Calculated properties

## a free-standing (110) film of 10 cation layers cut from monoclinic (P21/c) HfO2, bare
r²SCAN+rVV10 results
remark: not checked against measurements
specific surface energy (mean of both faces): 1.90 J/m^2
energy measured from that of the bulk P21/c monoclinic structure: 450.1 meV per cation
unsigned vacuum potential jump ΔV_vac between opposite faces: 0.00 eV

## freestanding Hf0.5Zr0.5O2 membrane with (111) faces and 6 cation layers, derived from the monoclinic P21/c polymorph, Hf and Zr in alternate planes, bare
r²SCAN on r²SCAN+rVV10 geometries results
remark: not checked against measurements
specific surface energy (mean of both faces): 1.41 J/m^2
energy measured from that of the bulk P21/c monoclinic structure: 359.4 meV per cation
unsigned vacuum potential jump ΔV_vac between opposite faces: 0.02 eV

## vacuum-separated ZrO2 (010) slab containing 6 cation planes and constructed from the non-centrosymmetric orthorhombic structure (space group Pca2_1), polar axis c, 2×1 cell, bare
HSE06 on r²SCAN+rVV10 geometries results
remark: not checked against measurements
specific surface energy (mean of both faces): 1.55 J/m^2
energy measured from that of the bulk P21/c monoclinic structure: 495.0 meV per cation
parent bulk phase energy with the monoclinic (P21/c) bulk set to zero: 62.7 meV per cation
unsigned vacuum potential jump ΔV_vac between opposite faces: 0.00 eV

## free-standing (100)-oriented anatase TiO2 film (I41/amd, 3 cation layers thick), bare
HSE06 on r²SCAN+rVV10 geometries results
remark: not checked against measurements; it may have no barrier to the lower form; only metastable
specific surface energy (mean of both faces): 0.79 J/m^2
unsigned vacuum potential jump ΔV_vac between opposite faces: 0.00 eV